Calculated properties

| compound | space group | system | theory | remark | result | expt. |
|---|---|---|---|---|---|---|
| YThP4 | Pmn21, No. 31 | - | GGA-PBEsol | doubtful: the cell and its end members may not have kept one structure | ΔH_mix relative to ThP2 (Pnma) and YP2 (Pnma) 28.63 meV atom⁻¹ | - |
| C54 TiSi2 | Fddd, No. 70 | (0 0 1) slab, 10.6 Å thick layer | BLYP | - | D(E) averaged from about 0.2 eV below to about 0.2 eV above E_F 0.588 states/eV per atom | - |
| CuPt-ordered In0.5Ga0.5Sb | - | (11-20) slab, 11.4 Å thick layer | HSE06+D3(BJ)-ATM | - | ionisation energy 4.86 eV | - |
| BaZrO3 | I4/mcm, No. 140 | - | HSE03 | - | calculated band gap E_g 4.43 eV | BaZrO3 (cubic perovskite, Pm-3m): band gap = 5.3 eV |